First-principles data

Hf₃Te₂ (space group I4/mmm, no. 139), r2SCAN structure / r2SCAN + Boltzmann transport with a constant relaxation time (remark: this method missed its lab check on Hall coefficients for a constant mean free path; without dispersion, so weakly bound layers or chains may lie too far apart; so anisotropic that a polycrystal's value can lie far from the mean) / ordinary Hall coefficient R0 at 295 K in a weak field parallel to a (negative for electron-like carriers) 6.23 ×10⁻¹⁰ m³/C / low-field ordinary Hall coeff. (295 K, B ∥ c, n-type negative) -3.88 ×10⁻¹⁰ m³/C / directional mean of the ordinary Hall coefficient for ωcτ ≪ 1 at 295 K (RH < 0 for electrons) 2.86 ×10⁻¹⁰ m³/C
AlLa (space group Cmcm, no. 63), r2SCAN structure, axes c < b < a / r2SCAN + Boltzmann transport with a constant mean free path (remark: this method missed its lab check; the bands' parts of the mean Hall coefficient nearly cancel, so unequal scattering could change even its sign; so anisotropic that a polycrystal's value can lie far from the mean) / ordinary Hall coefficient R0 at 295 K in a weak field parallel to a (negative for electron-like carriers) -11.8 ×10⁻¹⁰ m³/C / initial slope dρ_H/dB of the ordinary Hall resistivity for B ∥ b at 295 K (negative if electron-like) 14.0 ×10⁻¹⁰ m³/C / low-field ordinary Hall coeff. (295 K, B ∥ c, n-type negative) -14.4 ×10⁻¹⁰ m³/C / directional mean of the ordinary Hall coefficient for ωcτ ≪ 1 at 295 K (RH < 0 for electrons) -4.05 ×10⁻¹⁰ m³/C
GaAu (space group Pnma, no. 62), r2SCAN structure, axes b < a < c / r2SCAN + spin-orbit coupling + Boltzmann transport with a constant mean free path (remark: the same calculation in r2SCAN missed its lab check; so anisotropic that a polycrystal's value can lie far from the mean) / ordinary Hall coefficient R0 at 295 K in a weak field parallel to a (negative for electron-like carriers) 0.626 ×10⁻¹⁰ m³/C / initial slope dρ_H/dB of the ordinary Hall resistivity for B ∥ b at 295 K (negative if electron-like) -1.35 ×10⁻¹⁰ m³/C / low-field ordinary Hall coeff. (295 K, B ∥ c, n-type negative) -0.327 ×10⁻¹⁰ m³/C / directional mean of the ordinary Hall coefficient for ωcτ ≪ 1 at 295 K (RH < 0 for electrons) -0.352 ×10⁻¹⁰ m³/C
ZrSb2 (space group Pnnm), r2SCAN structure, axes c < a < b / PBEsol + Boltzmann transport with a constant mean free path (remark: the same calculation in r2SCAN missed its lab check; the mean Hall coefficient's sign depends on the scattering that is assumed; so anisotropic that a polycrystal's value can lie far from the mean) / ordinary Hall coefficient R0 at 295 K in a weak field parallel to a (negative for electron-like carriers) 20.9 ×10⁻¹⁰ m³/C / initial slope dρ_H/dB of the ordinary Hall resistivity for B ∥ b at 295 K (negative if electron-like) 14.0 ×10⁻¹⁰ m³/C / low-field ordinary Hall coeff. (295 K, B ∥ c, n-type negative) -41.9 ×10⁻¹⁰ m³/C / directional mean of the ordinary Hall coefficient for ωcτ ≪ 1 at 295 K (RH < 0 for electrons) -2.33 ×10⁻¹⁰ m³/C